Within DFT (r2SCAN), an O atom (bonded to 1 In and 2 Ga; 3.04 Å from the defect) at an O vacancy (charge +2; the missing O was bonded to 3 In and 1 Ga; nearest metals Ga at 2.1 Å, In at 2.4 Å, In at 2.6 Å, Ga at 3.2 Å and In at 3.3 Å) in amorphous In-Ga oxide (In:Ga = 2:1) (remark: such values missed their lab check; a learned potential made the glass) is found to have a ¹⁷O quadrupolar coupling constant C_Q of 3.86 MHz and an EFG asymmetry parameter η of 0.33. The reaction [C4H9O3P]H* + Hf(NMe2)4 → [C4H9O3P]Hf(NMe2)3* + HNMe2 (Hf(NMe2)4 = tetrakis(dimethylamido)hafnium) at a full inhibitor layer of butylphosphonic acid (bound by BuPO3H2 + OH* → PC4H10O3* + H2O; 0.7 per nm²) on methylated amorphous SiO2 with 2.8 Si-CH3/nm² and 1.4 OH/nm² (model of SiOCH) (1.45 nm² of surface per supercell) was studied in HSE06-D3(BJ)//r2SCAN+rVV10 (remark: not checked against measurements; one patch of a glass that a learned potential made; the slab may have a lower form), where its energy change of reaction from isolated reactants to adsorbed products equals -2.61 eV and its ΔE, separated reactants → separated products equals -1.84 eV. Pt_5 cluster on the clean ZrN(100) surface (no reaction with the surface) was studied in r2SCAN+rVV10 (remark: this method missed its lab check; a larger cell may hold a lower, longer shape), where its energy of the heaped or upright form less the flat-lying form equals 0.64 eV. the reaction of [CuF(H2O)5]⁺ with F⁻ in water to give dissolved [CuF2(H2O)4] and H2O was studied in LC-ωPBE-D3(BJ)/SMD//B3LYP-D4 with no outer waters (remark: the same calculation in ωB97M-V/SMD missed its lab check; the method's mean absolute error on like measurements is 8.8 log units), where its base-10 logarithm of the binding constant K at 25 °C equals 12.3. The reaction C6H9* + H2O → hexyne + OH* at a full inhibitor layer of 3-hexyne (bound by hexyne → C6H9* + ½ H2; 3.4 per nm²) on bare W(110) slab (1.48 nm² of surface per supercell) was studied in optB88-vdW//r2SCAN+rVV10 (remark: r2SCAN+rVV10 missed its lab check on layers' densities and losses), where its activation energy Ea referenced to the adsorbed state equals 0.17 eV, its transition-state energy relative to the separated reactants equals -0.09 eV, its energy change of reaction from isolated reactants to adsorbed products equals -1.09 eV, its ΔE, separated reactants → separated products equals 1.95 eV and its byproduct desorption energy, E_des equals 3.05 eV. Within hybrid DFT (HSE06), a vacancy on the Si sublattice in 3C-SiC (total spin moment of 2 μB in the 0 charge state and 3 μB in the -1 charge state, with a metastable structure in the 0 charge state) (remark: may be a broken-symmetry spin state; such values missed their lab check) is found to have a PL band width W(0 K) for electron capture by the 0 state of 0.31 eV and a FWHM at 0 K of the luminescence from hole capture by a centre of charge -1 of 0.31 eV. the cyclo[C(CHCH2)CHCH(O)CHCHCH] surface species on molybdenum (111) was studied in RPBE//rev-vdW-DF2 (remark: the same calculation in rev-vdW-DF2 missed its lab check), where its formation energy relative to CH4(g), H2O(g) and H2(g) equals 8.97 eV. the reaction CH2NH* → CH2* + NH* on Ru(10-15) was studied in RPBE//rev-vdW-DF2, where its activation energy (Ea) relative to the adsorbed reactant state equals 1.47 eV and its apparent activation energy relative to the gas-phase reactant equals -0.17 eV. The recoil ejection of Si from the surface of bare Si0.5Ge0.5(100), with buckled dimers (p(2×2)) (kick 25° from the outward normal at a random open azimuth to the Si atom, which has 3 Si-Ge bonds to the surface and lies 0.88 Å below the highest atom, 1.22 nm² cell at 0 K, one trajectory after a recoil of 6.818 eV) was studied in r2SCAN molecular dynamics, where its height of the Si atom above its initial position at 9.34 fs equals 0.57 Å, its height of the Si atom above its initial position at 18.02 fs equals 1.06 Å, its height of the Si atom above its initial position at 27.41 fs equals 1.55 Å, its height of the Si atom above its initial position at 37.96 fs equals 2.04 Å, its height of the Si atom above its initial position at 50.81 fs equals 2.51 Å and its height of the Si atom above its initial position at 69.84 fs equals 3.05 Å. A Si atom (bonded to 4 N at 1.69 to 1.77 Å; 3.8 Å into the amorphous Si2N2O from the interface) in a stack of Si2N2O/Si(001) interface was studied in PBEsol ΔSCF on HSE06 geometries (remark: atoms' shifts narrowly missed their lab check; one small model of the interface; the frozen core made Si's shifts 12% too large in test molecules; includes this model's interface dipole), where its Si 2p core-level shift with respect to the mean binding energy in the silicon interior equals 2.49 eV, its Si 2p BE shift due to initial-state effects, relative to the average BE inside the Si equals 1.09 eV and its final-state screening component of the Si 2p XPS shift from the mean line in the bulk-like region of the Si equals 1.40 eV. the fault with slip vector ½ × 1/6[11-2] on (111) in a random fcc Ir0.5Pt0.5 alloy (in the absence of segregation) was studied in RPBE on r2SCAN geometries (remark: not checked against measurements), where its generalized stacking fault energy equals 368 mJ/m². Within r2SCAN+rVV10//rev-vdW-DF2, CH2C(O)CHCO on the (111) surface of nickel (remark: the same calculation in rev-vdW-DF2 missed its lab check) is found to have a formation energy relative to CH4(g), H2O(g) and H2(g) of 5.01 eV.